- CuTe2 (Pa-3): DFT (r2SCAN) resistivity rise at 300 K 0.34 % per K, resistivity at 77 K 16 μΩ cm, resistivity of 8nm wire along best of three axes at 300 K 94 μΩ cm, current weighted mean free path at 300 K 3.3 nm, Drude lifetime at 300 K 6.2 fs, electronic thermal conductivity by Wiedemann Franz at 300 K 10 W/(m K)